Simulation summary

With r2SCAN, we obtain for Mg8NiSn2 (#71) an electrons per atom (filled shells, Ni 3d) of 9.1, a band centre from the Fermi level (filled shells, Ni 3d) of -1.68 eV, an electrons per atom (filled shells, Sn 5s) of 1.8, a band centre from the Fermi level (filled shells, Sn 5s) of -7.69 eV, an electrons per atom (filled shells, Sn 5p) of 4.4 and a band centre from the Fermi level (filled shells, Sn 5p) of -2.85 eV.